Calculated properties

Task: estimate the r2SCAN with HSE06 band edges result for the point defect O$_{\mathrm{S}}$ in B1 MgS.
Answer: number of unpaired electrons in the +1 charge state 1 and number of unpaired electrons in the 0 charge state 0.00

Q: What does r2SCAN with HSE06 band edges give for the point defect V$_{\mathrm{S}}$ in YPS$_4$ (I4$_1$/acd, no. 142) (site 32g at 0.09 0.11 0.0) (remark: further charges may be stable)?
A: The number of unpaired electrons in the +2 charge state is 0.00, the number of unpaired electrons in the +1 charge state is 1 and the number of unpaired electrons in the 0 charge state is 0.00.

Task: estimate the r2SCAN+rVV10 with HSE06 band edges result for a vanadium-for-Cd substitution in ordered CdTe$_{0.75}$Se$_{0.25}$ (P$\bar{4}$3m, no. 215).
Answer: number of unpaired electrons in the +1 charge state 2 and number of unpaired electrons in the 0 charge state 3

Q: What does r2SCAN with HSE06 band edges give for interstitial O in Mg3Nb2O8 (Cmce)?
A: The number of unpaired electrons in the +2 charge state is 2, the number of unpaired electrons in the +1 charge state is 1, the number of unpaired electrons in the 0 charge state is 0.00, the number of unpaired electrons in the -1 charge state is 1 and the number of unpaired electrons in the -2 charge state is 0.00.

Q: What does r2SCAN with HSE06 band edges give for the point defect H$_{\mathrm{i}}$ in ferroelectric LiNbO$_3$?
A: The number of unpaired electrons in the +1 charge state is 0.00, the number of unpaired electrons in the 0 charge state is 1 and the number of unpaired electrons in the -1 charge state is 0.00.

Q: What does r2SCAN with HSE06 band edges give for W on Sb's site in SbO(AsO4) (P212121) (remark: further charges may be stable)?
A: The number of unpaired electrons in the +1 charge state is 0.00 and the number of unpaired electrons in the 0 charge state is 1.

Q: What does r2SCAN+rVV10 with HSE06 band edges give for the point defect V$_{\mathrm{Sb}}$ in chalcopyrite CdSiSb$_2$ (remark: further charges may be stable)?
A: The number of unpaired electrons in the -1 charge state is 0.00 and the number of unpaired electrons in the -2 charge state is 1.

Q: What does r2SCAN with HSE06 band edges give for Mg on In's site in Sr2InTaO6 (C2/m) (remark: further charges may be stable)?
A: The number of unpaired electrons in the +2 charge state is 1, the number of unpaired electrons in the 0 charge state is 1 and the number of unpaired electrons in the -1 charge state is 0.00.

Task: estimate the r2SCAN+rVV10 with HSE06 band edges result for the point defect Br$_{\mathrm{S}}$ in Nb$_2$S$_9$ (P$\bar{1}$, no. 2) (site 2i at 0.4 0.09 0.21).
Answer: number of unpaired electrons in the 0 charge state 1 and number of unpaired electrons in the -1 charge state 0.00

Q: What does r2SCAN with HSE06 band edges give for N on S's site in Cd5OS4 (I-4m2) (site 4f at 0 0.5 0.66)?
A: The number of unpaired electrons in the 0 charge state is 1 and the number of unpaired electrons in the -1 charge state is 0.00.

Q: What does r2SCAN with HSE06 band edges give for the point defect V$_{\mathrm{N}}$ in Mg$_4$TiN$_4$ (P$\bar{1}$, no. 2) (site 2i at 0.34 0.32 0.53)?
A: The number of unpaired electrons in the +3 charge state is 0.00, the number of unpaired electrons in the +2 charge state is 1, the number of unpaired electrons in the +1 charge state is 0.00 and the number of unpaired electrons in the 0 charge state is 1.

Q: What does r2SCAN+rVV10 with HSE06 band edges give for the point defect S$_{\mathrm{i}}$ in Ag$_3$NbS$_4$ (P$\bar{4}$3m, no. 215) (remark: further charges may be stable)?
A: The number of unpaired electrons in the 0 charge state is 0.00 and the number of unpaired electrons in the -1 charge state is 1.

Task: estimate the r2SCAN with HSE06 band edges result for the point defect In$_{\mathrm{Cu}}$ in Cu$_2$InBSe$_4$ (I$\bar{4}$, no. 82) (site 2c at 0 0.5 0.25).
Answer: number of unpaired electrons in the +2 charge state 0.00, number of unpaired electrons in the +1 charge state 1 and number of unpaired electrons in the 0 charge state 0.00

Q: What does r2SCAN+rVV10 with HSE06 band edges give for the point defect N$_{\mathrm{Se}}$ in YMgAlSe$_4$ (Imma, no. 74) (site 8h at 0 0.01 0.75) (remark: further charges may be stable)?
A: The number of unpaired electrons in the 0 charge state is 1 and the number of unpaired electrons in the -1 charge state is 0.00.

Q: What does r2SCAN+rVV10 with HSE06 band edges give for the point defect Se$_{\mathrm{Cd}}$ in ordered CdSe$_{0.25}$S$_{0.75}$ (R3m, no. 160) (site 3a at 0 0 0.5) (remark: further charges may be stable)?
A: The number of unpaired electrons in the +1 charge state is 1, the number of unpaired electrons in the 0 charge state is 0.00 and the number of unpaired electrons in the -1 charge state is 1.

Task: estimate the r2SCAN with HSE06 band edges result for the point defect Li$_{\mathrm{Mg}}$ in hexagonal Mg$_3$BN$_3$ (site 4f at 1/3 2/3 0.12) (remark: further charges may be stable).
Answer: number of unpaired electrons in the 0 charge state 1 and number of unpaired electrons in the -1 charge state 0.00

Q: What does r2SCAN+rVV10 with HSE06 band edges give for N on O's site in Sn2O3 (R-3)?
A: The number of unpaired electrons in the +1 charge state is 0.00, the number of unpaired electrons in the 0 charge state is 1 and the number of unpaired electrons in the -1 charge state is 0.00.

Task: estimate the r2SCAN with HSE06 band edges result for the point defect Y$_{\mathrm{Ca}}$ in Ca$_2$PdO$_4$ (Pbam, no. 55) (remark: further charges may be stable).
Answer: number of unpaired electrons in the +1 charge state 0.00 and number of unpaired electrons in the 0 charge state 1

Task: estimate the r2SCAN with HSE06 band edges result for Si on Al's site in Al2O3 (Pbcn).
Answer: number of unpaired electrons in the +1 charge state 0.00, number of unpaired electrons in the 0 charge state 1 and number of unpaired electrons in the -1 charge state 0.00

Q: What does r2SCAN with HSE06 band edges give for the point defect F$_{\mathrm{O}}$ in Ba$_3$Al$_4$O$_9$ (P$\bar{1}$, no. 2) (site 2i at 0.04 0.79 0.37) (remark: further charges may be stable)?
A: The number of unpaired electrons in the +1 charge state is 0.00 and the number of unpaired electrons in the 0 charge state is 1.

Task: estimate the r2SCAN+rVV10 with HSE06 band edges result for the point defect Mn$_{\mathrm{Bi}}$ in AcBi$_3$S$_6$ (P2$_1$/m, no. 11) (site 2e at 0.34 0.25 0.9).
Answer: number of unpaired electrons in the +1 charge state 3, number of unpaired electrons in the 0 charge state 4 and number of unpaired electrons in the -1 charge state 5

Task: estimate the r2SCAN with HSE06 band edges result for the point defect N$_{\mathrm{O}}$ in Sr$_2$CuO$_2$Br (R$\bar{3}$m, no. 166).
Answer: number of unpaired electrons in the +1 charge state 2, number of unpaired electrons in the 0 charge state 1 and number of unpaired electrons in the -1 charge state 0.00

Q: What does r2SCAN with HSE06 band edges give for the point defect Co$_{\mathrm{Mg}}$ in CaMg$_2$As$_2$ (P$\bar{3}$m1, no. 164)?
A: The number of unpaired electrons in the 0 charge state is 3 and the number of unpaired electrons in the -1 charge state is 2.

Q: What does r2SCAN with HSE06 band edges give for Ni at the Zn position in KZn4P3 (#166) (crystallographic site 6c, frac. coords. [0, 0, 0.2])?
A: The number of unpaired electrons in the 0 charge state is 2, the number of unpaired electrons in the -1 charge state is 1 and the number of unpaired electrons in the -2 charge state is 0.00.